Formula & Symmetry & Method & min. optical phonon freq. at Γ (imag. as negative) [cm-1] \\
\hline
tetragonal Zr₃CN₂ & I4/mmm, No. 139 & GGA-PBE & 171.4 \\